With DFT-PBEsol, we obtain for In2Ag3Ge2 (space group C2/m, no. 12) (remark: doubtful: it includes the strain energy of another functional's geometry) a formation energy per atom of 0.12 eV atom⁻¹.